Simulation summary

At the DFT-PBE level, neutral antisite Ga on the Sb sublattice (next to 1 Ga and 3 In) in CuPt-ordered InGaSb$_2$ (R3m, no. 160) (28-atom cell, from the pure elements) shows an E$_{form}$ of 1.2 eV.
According to DFT-PBE, a neutral Ba vacancy in cubic BaZrO3 (Pm-3m) (40-atom cell, from the pure elements) has an E$_{form}$ of 8.1 eV.
According to DFT-PBEsol, a neutral La monovacancy in lanthanum yttriate (P3m1, no. 156) (30-atom cell, from the pure elements) has an E$_{form}$ of 12.6 eV.
At the RPBE level, neutral antisite Hg on the Se sublattice in Hg$_3$Zn$_2$CdS$_3$Se$_3$ (P31m, no. 157) (36-atom cell, from the pure elements) (remark: doubtful: it includes the strain energy of another functional's geometry) shows an E$_{form}$ of 2.9 eV.
At the DFT (LDA) level, a neutral N vacancy (next to 2 Hf and 4 Ti) in HfTiN (Cmmm) (24-atom cell, from the pure elements) (remark: doubtful: it includes the strain energy of another functional's geometry) shows an E$_{form}$ of 5.5 eV.
According to DFT-PBEsol, a neutral Sb vacancy in ZnSnAsSb (R3m) (28-atom cell, from the pure elements) has an E$_{form}$ of 1.1 eV.
According to DFT-r2SCAN, a neutral S monovacancy (next to 4 Cd) in Cd$_2$Zn$_2$S$_3$Se (P3m1, no. 156) (32-atom cell, from the pure elements) has an E$_{form}$ of 3.0 eV.
According to vdW-DF-C09, a neutral La monovacancy in lanthanum orthotantalate (C2/c, no. 15) (24-atom cell, from the pure elements) (remark: doubtful: it includes the strain energy of another functional's geometry) has an E$_{form}$ of 14.8 eV.
According to DFT-r2SCAN, a neutral P-on-Al antisite (site 3 of 4) in In2Al4NP5 (P1) (24-atom cell, from the pure elements) has an E$_{form}$ of 2.9 eV.
At the PET-OMat-S (machine-learned potential) level, a neutral Se-on-Te antisite (site 2 of 2) in Tl8SeS4Te3 (Cmm2) (32-atom cell, from the pure elements) shows an E$_{form}$ of -0.2 eV.
At the DFT-PBE level, a neutral Pb interstitial in Ba$_5$Al$_5$Pb (P-6m2, no. 187) (33-atom cell, from the pure elements) shows an E$_{form}$ of 0.8 eV.
According to DFT-r2SCAN, a neutral Ge monovacancy (site 2 of 2) in GeSi$_2$N$_4$ (Pm, no. 6) (42-atom cell, from the pure elements) (remark: doubtful: it includes the strain energy of another functional's geometry) has an E$_{form}$ of 9.2 eV.
According to DFT-r2SCAN, a neutral Ti monovacancy in C54 titanium disilicide (Fddd, no. 70) (under +2.4% of biaxial strain in the (001) plane, 36-atom cell, Si-rich) (remark: doubtful: it includes the strain energy of another functional's geometry) has an E$_{form}$ of 2.7 eV.
According to rev-vdW-DF2, a neutral La monovacancy in LaRu$_2$Si$_2$ (I4/mmm, no. 139) (25-atom cell, from the pure elements) (remark: doubtful: it includes the strain energy of another functional's geometry) has an E$_{form}$ of 5.0 eV.
At the DFT (LDA) level, a neutral Sb monovacancy (site 2 of 2) in Bi$_2$Sb$_2$S$_3$Te$_3$ (Cm, no. 8) (30-atom cell, from the pure elements) (remark: doubtful: it includes the strain energy of another functional's geometry) shows an E$_{form}$ of 2.5 eV.
At the SevenNet-0 (machine-learned potential) level, a neutral Nb monovacancy in TaNbVN$_3$ (P3, no. 143) (36-atom cell, from the pure elements) shows an E$_{form}$ of 1.7 eV.
At the MACE-MPA-0 (machine-learned potential) level, neutral antisite Se on the W sublattice (next to 6 Se) in W$_2$SSe$_3$ (P3m1, no. 156) (24-atom cell, from the pure elements) (remark: doubtful: it includes the strain energy of another functional's geometry) shows an E$_{form}$ of 4.4 eV.
According to revTPSS, a neutral C interstitial in ReRuB4 (P-6m2) (24-atom cell, from the pure elements) (remark: doubtful: it includes the strain energy of another functional's geometry) has an E$_{form}$ of 5.4 eV.
According to MACE-MPA-0 (machine-learned potential), a neutral C monovacancy in HgSnCO (R3m, no. 160) (64-atom cell, from the pure elements) has an E$_{form}$ of -1.3 eV.
According to DFT (LDA), a neutral Sb monovacancy in half-Heusler ScNiSb (F-43m, no. 216) (48-atom cell, from the pure elements) (remark: doubtful: it includes the strain energy of another functional's geometry) has an E$_{form}$ of 5.4 eV.
According to WC, a neutral Ga monovacancy in strontium lanthanum gallate (I4mm, no. 107) (35-atom cell, from the pure elements) (remark: doubtful: it includes the strain energy of another functional's geometry) has an E$_{form}$ of 8.5 eV.
According to DFT-PBEsol, a neutral Se monovacancy in ZrSSe (Imma, no. 74) (24-atom cell, from the pure elements) (remark: doubtful: it includes the strain energy of another functional's geometry) has an E$_{form}$ of 2.5 eV.
At the r2SCAN+SOC level, neutral antisite Nb on the Hf sublattice in HfNbN$_2$ (Pmma, no. 51) (32-atom cell, from the pure elements) (remark: doubtful: it includes the strain energy of another functional's geometry) shows an E$_{form}$ of 1.0 eV.
According to PW91, a neutral C interstitial in C16 Zr2Ni (I4/mcm) (24-atom cell, Ni-rich) (remark: doubtful: it includes the strain energy of another functional's geometry) has an E$_{form}$ of 0.1 eV.
At the rev-vdW-DF2 level, neutral antisite S on the W sublattice (site 3 of 3) in NbW$_3$S$_7$Se (P3m1, no. 156) (36-atom cell, from the pure elements) shows an E$_{form}$ of 5.3 eV.
At the SevenNet-0+D3(BJ) (machine-learned potential) level, a neutral Mo-on-W antisite in WMoS3Se (P3m1) (24-atom cell, from the pure elements) shows an E$_{form}$ of -0.1 eV.
According to DFT-PBEsol, the neutral B interstitial in ThRhAl (P31m, no. 157) (27-atom cell, from the pure elements) has an E$_{form}$ of 1.3 eV.
According to MACE-MPA-0 (machine-learned potential), a neutral Cd monovacancy (site 2 of 2) in MgCdZnO$_3$ (Cm, no. 8) (36-atom cell, from the pure elements) has an E$_{form}$ of 3.5 eV.
According to SevenNet-l3i5 (machine-learned potential), a neutral S vacancy (next to 3 Cd and 1 In) in a sheet of CdInAlS4 (28-atom cell, from the pure elements) has an E$_{form}$ of 0.9 eV.
At the PET-MAD-S 1.6 (machine-learned potential) level, the neutral Li interstitial in InGa$_3$Al$_2$N$_6$ (P3m1, no. 156) (36-atom cell, from the pure elements) shows an E$_{form}$ of 0.3 eV.
At the MACE-MPA-0 (machine-learned potential) level, a neutral N monovacancy (site 6 of 6) in GaAlN$_2$ (P3m1, no. 156) (48-atom cell, from the pure elements) shows an E$_{form}$ of 5.5 eV.
According to DFT-PBE, a neutral V vacancy in C15 TaV2 (Fd-3m) (24-atom cell, V-rich) has an E$_{form}$ of 2.6 eV.